{"compound": "the aqueous equilibrium [Pd(H2O)4]²⁺ + C2H3O2⁻ ⇌ [Pd(C2H3O2)(H2O)3]⁺ + H2O", "system": "ligand, in any protonation state: acetate", "method": "ωB97M-V/SMD//B3LYP-D4 with 12 explicit outer waters plus a DLPNO-CCSD(T) correction found without them", "remark": "the same calculation in ωB97M-V/SMD missed its lab check; the method's mean absolute error on like measurements is 2.3 log units; a structure keeps a stray imaginary mode", "log10 of the binding constant at 25 °C": 7.2}
{"compound": "reaction [Mg(H2O)6]²⁺ + H3SiO4⁻ ⇌ [Mg(H3SiO4)(H2O)5]⁺ + H2O in aqueous solution", "system": "ligand, in any protonation state: silicate", "method": "ωB97M-V/SMD//B3LYP-D4 with no outer waters", "remark": "this method missed its lab check; the method's mean absolute error on like measurements is 8.1 log units", "log10 of the binding constant at 25 °C": 7.8, "standard Gibbs energy of reaction at 25 °C [kJ/mol]": -44.6}
{"compound": "the aqueous equilibrium [Ni(CH2N5)(H2O)5]⁺ + CH2N5⁻ ⇌ [Ni(CH2N5)2(H2O)4] + H2O", "system": "ligand, in any protonation state: 5-aminotetrazolate", "method": "PBE0-D3(BJ)/SMD//B3LYP-D4 with no outer waters", "remark": "the same calculation in ωB97M-V/SMD missed its lab check; the method's mean absolute error on like measurements is 8.8 log units", "log10 of the binding constant at 25 °C": 6.6}
{"compound": "aqueous equilibrium [Cu(H2O)4]⁺ + S2O3²⁻ ⇌ [Cu(S2O3)(H2O)3]⁻ + H2O", "system": "ligand, in any protonation state: thiosulfate", "method": "DLPNO-CCSD(T)/CBS//B3LYP-D4 plus ωB97M-V/SMD solvation with no outer waters", "remark": "the same calculation in ωB97M-V/SMD missed its lab check; the method's mean absolute error on like measurements is 9.5 log units", "log10 of the binding constant at 25 °C": 15.7}
{"compound": "reaction [Co(H2O)6]²⁺ + C4H4O5²⁻ ⇌ [Co(C4H4O5)(H2O)3] + 3 H2O in aqueous solution", "system": "ligand, in any protonation state: L-malate", "method": "PBE0-D3(BJ)/SMD//B3LYP-D4 with 12 explicit outer waters", "remark": "the same calculation in ωB97M-V/SMD missed its lab check; the method's mean absolute error on like measurements is 2.2 log units", "log10 of the binding constant at 25 °C": 8.7}
{"compound": "[Al(H2O)6]³⁺(aq) + C4H5NO4²⁻(aq) ⇌ [Al(C4H5NO4)(H2O)3]⁺(aq) + 3 H2O", "system": "ligand, in any protonation state: L-aspartate", "method": "r2SCAN-D4/SMD//B3LYP-D4 with no outer waters", "remark": "the same calculation in ωB97M-V/SMD missed its lab check; the method's mean absolute error on like measurements is 8.8 log units", "log10 of the binding constant at 25 °C": 30.7}
{"compound": "reaction [Bi(H2O)8]³⁺ + C2H8N2 ⇌ [Bi(C2H8N2)(H2O)5]³⁺ + 3 H2O in aqueous solution", "system": "ligand, in any protonation state: ethylenediamine", "method": "ωB97M-V/SMD//B3LYP-D4 with 12 explicit outer waters plus a DLPNO-CCSD(T) correction found without them", "remark": "the same calculation in ωB97M-V/SMD missed its lab check; the method's mean absolute error on like measurements is 2.3 log units; a structure keeps a stray imaginary mode", "log10 of the binding constant at 25 °C": 12.8}
{"compound": "aqueous equilibrium [Ce(H2O)9]⁴⁺ + C2O4²⁻ ⇌ [Ce(C2O4)(H2O)6]²⁺ + 3 H2O", "system": "ligand, in any protonation state: oxalate", "method": "LC-ωPBE-D3(BJ)/SMD//B3LYP-D4 with no outer waters", "remark": "the same calculation in ωB97M-V/SMD missed its lab check; the method's mean absolute error on like measurements is 8.8 log units", "log10 of the binding constant at 25 °C": 29.0}
{"compound": "the aqueous equilibrium [Zn(H2O)6]²⁺ + C3H5NO2S²⁻ ⇌ [Zn(C3H5NO2S)(H2O)2] + 4 H2O", "system": "ligand, in any protonation state: L-cysteinate", "method": "PBE0-D3(BJ)/SMD//B3LYP-D4 with no outer waters", "remark": "the same calculation in ωB97M-V/SMD missed its lab check; the method's mean absolute error on like measurements is 8.8 log units", "log10 of the binding constant at 25 °C": 28.8}
{"compound": "reaction of [Ag(H2O)4]⁺ with C6H4N3⁻ in water yielding dissolved [Ag(C6H4N3)(H2O)] plus 3 H2O", "system": "ligand, in any protonation state: benzotriazole", "method": "r2SCAN-D4/SMD//B3LYP-D4 with 12 explicit outer waters", "remark": "the same calculation in ωB97M-V/SMD missed its lab check; the method's mean absolute error on like measurements is 1.9 log units", "log10 of the binding constant at 25 °C": 5.0}
{"compound": "ligand substitution [Ru(H2O)6]³⁺ + C5H10NO2S⁻ → [Ru(C5H10NO2S)(H2O)3]²⁺ + 3 H2O in water", "system": "ligand, in any protonation state: L-methioninate", "method": "ωB97M-V/C-PCM//B3LYP-D4 with no outer waters", "remark": "the same calculation in ωB97M-V/SMD missed its lab check", "log10 of the binding constant at 25 °C": 49.3}
{"compound": "complexation equilibrium [Fe(C2H5NO2)(OH)(H2O)4]²⁺ + C2H4NO2⁻ ⇌ [Fe(C2H4NO2)2(H2O)2]⁺ + 3 H2O in water", "system": "ligand, in any protonation state: glycinate", "method": "r2SCAN-D4/SMD//B3LYP-D4 with no outer waters", "remark": "the same calculation in ωB97M-V/SMD missed its lab check; the method's mean absolute error on like measurements is 8.8 log units", "log10 of the binding constant at 25 °C": 15.2}
{"compound": "ligand substitution [Fe(H2O)6]³⁺ + C3H6NO3⁻ → [Fe(C3H6NO3)(H2O)4]²⁺ + 2 H2O in water", "system": "ligand, in any protonation state: L-serinate", "method": "LC-ωPBE-D3(BJ)/SMD//B3LYP-D4 with no outer waters", "remark": "the same calculation in ωB97M-V/SMD missed its lab check; the method's mean absolute error on like measurements is 8.8 log units", "log10 of the binding constant at 25 °C": 27.0}
{"compound": "the aqueous equilibrium [Ni(H2O)6]²⁺ + H2PO2⁻ ⇌ [Ni(H2PO2)(H2O)5]⁺ + H2O", "system": "ligand, in any protonation state: hypophosphite", "method": "ωB97M-V/SMD//B3LYP-D4 with no outer waters", "remark": "this method missed its lab check; the method's mean absolute error on like measurements is 8.1 log units", "log10 of the binding constant at 25 °C": 6.6, "standard Gibbs energy of reaction at 25 °C [kJ/mol]": -37.9}
{"compound": "aqueous ligand substitution [VF5(H2O)]²⁻ + F⁻ → [VF6]³⁻ + H2O", "method": "ωB97M-V/C-PCM//B3LYP-D4 with no outer waters", "remark": "the same calculation in ωB97M-V/SMD missed its lab check", "log10 of the binding constant at 25 °C": 5.2}
{"compound": "CH3O3S⁻ binding to [Ru(H2O)6]³⁺ in water (giving [Ru(CH3O3S)(H2O)5]²⁺ + H2O)", "system": "ligand, in any protonation state: methanesulfonate", "method": "PBE0-D3(BJ)/SMD//B3LYP-D4 with no outer waters", "remark": "the same calculation in ωB97M-V/SMD missed its lab check; the method's mean absolute error on like measurements is 8.8 log units", "log10 of the binding constant at 25 °C": 7.1}
{"compound": "ligand substitution [Bi(H2O)8]³⁺ + HO2⁻ → [Bi(H2O2)(OH)(H2O)4]²⁺ + 3 H2O in water", "system": "ligand, in any protonation state: peroxide", "method": "r2SCAN-D4/SMD//B3LYP-D4 with no outer waters", "remark": "the same calculation in ωB97M-V/SMD missed its lab check; the method's mean absolute error on like measurements is 8.8 log units", "log10 of the binding constant at 25 °C": 18.0}
{"compound": "complexation reaction [BiF2(H2O)5]⁺ + F⁻ → [BiF3(H2O)2] + 3 H2O in water", "method": "ωB97M-V/C-PCM//B3LYP-D4 with no outer waters", "remark": "the same calculation in ωB97M-V/SMD missed its lab check", "log10 of the binding constant at 25 °C": 19.9}
{"compound": "the aqueous equilibrium [Hg(H2O)6]²⁺ + C2O4²⁻ ⇌ [Hg(C2O4)(H2O)3] + 3 H2O", "system": "ligand, in any protonation state: oxalate", "method": "DLPNO-CCSD(T)/CBS//B3LYP-D4 plus ωB97M-V/SMD solvation with no outer waters", "remark": "the same calculation in ωB97M-V/SMD missed its lab check; the method's mean absolute error on like measurements is 9.5 log units", "log10 of the binding constant at 25 °C": 18.8}
{"compound": "[Zn(C3H4N2)(H2O)5]²⁺ + C3H4N2 ⇌ [Zn(C3H4N2)2(H2O)4]²⁺ + H2O in water", "system": "ligand, in any protonation state: imidazole", "method": "r2SCAN-D4/SMD//B3LYP-D4 with no outer waters", "remark": "the same calculation in ωB97M-V/SMD missed its lab check; the method's mean absolute error on like measurements is 8.8 log units", "log10 of the binding constant at 25 °C": 2.5}
{"compound": "the aqueous equilibrium [Cu(H2O)6]²⁺ + NH3 ⇌ [Cu(NH3)(H2O)4]²⁺ + 2 H2O", "method": "ωB97M-V/SMD//B3LYP-D4 with no outer waters", "remark": "this method missed its lab check; the method's mean absolute error on like measurements is 8.1 log units", "log10 of the binding constant at 25 °C": 7.4, "standard Gibbs energy of reaction at 25 °C [kJ/mol]": -42.1}
{"compound": "the aqueous equilibrium [Pd(H2O)4]²⁺ + Cl⁻ ⇌ [PdCl(H2O)3]⁺ + H2O", "method": "r2SCAN-D4/SMD//B3LYP-D4 with 12 explicit outer waters", "remark": "the same calculation in ωB97M-V/SMD missed its lab check; the method's mean absolute error on like measurements is 1.9 log units; a structure keeps a stray imaginary mode", "log10 of the binding constant at 25 °C": 5.0}
{"compound": "C2H3N4⁻ binding to [Ga(H2O)6]³⁺ in water (giving [Ga(C2H4N4)(OH)(H2O)4]²⁺ + H2O)", "system": "ligand, in any protonation state: 3-amino-1,2,4-triazole", "method": "ωB97M-V/SMD//B3LYP-D4 with 12 explicit outer waters", "remark": "this method missed its lab check; the method's mean absolute error on like measurements is 1.8 log units", "log10 of the binding constant at 25 °C": 12.0, "standard Gibbs energy of reaction at 25 °C [kJ/mol]": -68.6}
{"compound": "the aqueous equilibrium [Fe(H2O)6]³⁺ + C3H10N2 ⇌ [Fe(C3H11N2)(OH)(H2O)4]³⁺ + H2O", "system": "ligand, in any protonation state: 1,3-diaminopropane", "method": "r2SCAN-D4/SMD//B3LYP-D4 with no outer waters", "remark": "the same calculation in ωB97M-V/SMD missed its lab check; the method's mean absolute error on like measurements is 8.8 log units", "log10 of the binding constant at 25 °C": 21.5}